Computed values

Compound, System, Method, Remark, Result
single Cu adatom on S-covered Pt(111) (θ_S = 0.25 ML), -, transition-state theory on r²SCAN+rVV10, not checked against measurements; the program warned about an electronic state; the added element's arrangement is assumed, hop frequency per pathway in the easiest direction at 25 °C 1.5e+07 s⁻¹; hop frequency per pathway in the easiest direction at 100 °C 1.7e+08 s⁻¹; hop frequency per pathway in the easiest direction at 250 °C 2.7e+09 s⁻¹; hop frequency per pathway in the easiest direction at 400 °C 1.3e+10 s⁻¹
amorphous oxide with a metal composition of In:Ga:Zn = 5:1:3, "In atom (bonded to 6 O; to 5 O without the defect; 3.89 Å from the defect) at an O vacancy holding two H (charge +2; as one H on metal and a hydroxyl; the missing O was bonded to 2 In and 2 Zn; nearest metals In at 1.9 Å, Zn at 2.1 Å, Zn at 2.2 Å, In at 2.6 Å and Zn at 3.7 Å)", r2SCAN, "such values missed their lab check, which had only other elements; a learned potential made the glass", C_Q(¹¹⁵In) 346 MHz; asymmetry parameter of the nuclear quadrupole interaction 0.81